LDA run on Ta2Si2CGe3 in Cmm2, at 4 GPa finished: a = 8.721 Å, unit-cell parameter b = 15.74 Å, unit-cell edge length c = 3.470 Å, ρ = 9.035 g cm⁻³, average nearest-neighbor distance = 2.295 Å, min. Ge–1NN distance = 2.470 Å
GGA-PBE run on hexagonal close-packed Cs (remark: doubtful) finished: energy relative to the body-centred cubic (bcc) structure = -7.44 meV per atom
GGA-PBEsol run on Re2SSe3, 2D sheet (remark: doubtful) finished: WF = 4.42 eV
PET-OMat-S (machine-learned potential) run on orthorhombic Al12CuIr3 in Pmm2, No. 25, at 2.5 GPa finished: volume per atom = 15.3 Å³/atom